We ran r2SCAN+rVV10 on Cu2SiSe2S (Cmc21) and found that its formation energy per atom is -0.40 eV per atom.